| crystal | case | functional | remark | result |
|---|---|---|---|---|
| amorphous SiO2 with 4.1 OH/nm² | reaction O-H* + HfCp(OMe)3 → O-Hf(C5H5)(OMe)2* + MeOH (HfCp(OMe)3 = (cyclopentadienyl)trimethoxohafnium) at a full inhibitor layer of bis(dimethylamino)dimethylsilane (bound by SiMe2(NMe2)2 + H* → SiC4H12N* + C2H7N; 2.1 per nm²), less one molecule per cell,, 1.45 nm² periodic slab, gas held at 10 Pa | transition-state theory on r2SCAN+rVV10 | not checked against measurements; one patch of a glass that a learned potential made; the reference layer relaxed to a lower form; the slab has a lower form; with estimated vibrations | log10 of the net rate per site in s⁻¹ at 150 °C, ignoring competing reactions 1.9; log10 of the net rate per site in s⁻¹ at 250 °C, ignoring competing reactions 0.5; log10 of the net rate per site in s⁻¹ at 350 °C, ignoring competing reactions -0.4 |
| β-Si3N4(0001) with surface group densities of 6.0 nm⁻² (OH) and 6.0 nm⁻² (NH) | reaction O-H* + HfCl4 → O-HfCl3* + HCl, 1.50 nm² periodic slab, gas held at 10 Pa | transition-state theory on rev-vdW-DF2//r2SCAN+rVV10 | this method missed its lab check on sticking probabilities; a lower path may exist; includes a surface proton's move; the slab has a lower form | log10 of the net rate per site in s⁻¹ at 150 °C, ignoring competing reactions -5.7; log10 of the net rate per site in s⁻¹ at 250 °C, ignoring competing reactions -4.3; log10 of the net rate per site in s⁻¹ at 350 °C, ignoring competing reactions -3.8; log10 of the net rate per site in s⁻¹ at 450 °C, ignoring competing reactions -3.4 |
| bare Mo(110) | reaction MoOCl4 → MoOCl3* + Cl* at a full inhibitor layer of aniline (bound by aniline → C6H6N* + ½ H2; 2.6 per nm²), 1.54 nm² cell, gas at 10 Pa | transition-state theory on rev-vdW-DF2//r2SCAN+rVV10 | not checked against measurements; each molecule is taken to wait as the bound ion; from a constrained structure, not a true saddle; the adsorbed precursor is ionized, so this holds only at about one per cell; the inhibitors move aside, over an unknown barrier; the product can fall back, so it assumes a further step that takes 1 s; the top may be a constrained point on the way into the layer; with estimated vibrations | log10 of the net rate per site in s⁻¹ at 250 °C, ignoring competing reactions -9.3; log10 of the net rate per site in s⁻¹ at 400 °C, ignoring competing reactions -7.3; log10 of the net rate per site in s⁻¹ at 550 °C, ignoring competing reactions -6.4 |
| bare Ru(0001) | reaction RuO4 → RuO3* + O* at a full inhibitor layer of butylphosphonic acid (bound by BuPO3H2 → PC4H10O3* + ½ H2; 5.7 per nm²), less one molecule per cell,, 1.57 nm² cell, gas at 10 Pa | transition-state theory on r2SCAN+rVV10 | not checked against measurements; from a constrained structure, not a true saddle; other bonds change too; the adsorbed precursor is ionized, so this holds only at about one per cell; the rate leaves out the wait in a deeper state, so may be far too fast; the reference layer relaxed to a lower form; the top may be a constrained point on the way into the layer; with estimated vibrations | log10 of the net rate per site in s⁻¹ at 150 °C, ignoring competing reactions 4.3; log10 of the net rate per site in s⁻¹ at 250 °C, ignoring competing reactions 4.3; log10 of the net rate per site in s⁻¹ at 350 °C, ignoring competing reactions 4.2 |